First-principles data

| crystal | system | functional | remark | log10 of the uptake rate on H-terminated Si over that on SiO2 (400 °C) | log10 of the uptake rate on H-terminated Si over that on SiO2 (500 °C) | log10 of the uptake rate on H-terminated Si over that on SiO2 (600 °C) |
|---|---|---|---|---|---|---|
| 2×1 reconstruction of Si(100) saturated with one H per dimer atom, compared against amorphous SiO2 carrying 4.1 OH per nm² | initial uptake of GeCl4 with no inhibitor, precursor pressure at the surface 10 Pa | transition-state theory on rev-vdW-DF2//r2SCAN+rVV10 (no better than guessing on published processes) | this method missed its lab check on sticking probabilities; first steps on ideal surfaces, not a film's selectivity; one patch of a glass that a learned potential made; the reference surface relaxed to a lower form; the slab has a lower form; this approach missed its lab check on selectivity; uptake on SiO2 may be too high | -3.5 | -2.8 | -2.2 |